Calculated properties

## (2×1)-reconstructed silicon (100) surface with one fluorine atom bonded to each dimer atom, one impact of a neutral 35 eV Ar atom, incident along the normal, aimed at a point 0.1 Å from the highest Si atom, on a line that passes 0.59 Å from F 1.5 Å above the top and 0.10 Å from Si at the top, slab at 0 K
RPBE on r²SCAN geometries results
remark: not checked against measurements; one trajectory, not a mean
lasting energy change (of the relaxed slab and whatever left it, at rest, over the untouched slab and the free projectile): 3.36 eV

## gas-phase ion-pair formation e⁻ + MoOCl(OtBu) → MoO(OtBu)⁺ + Cl⁻ + e⁻
ωB97M-V//ωB97X-D3(BJ) results
remark: not checked against measurements
thermochemical threshold energy at 0 K: 8.18 eV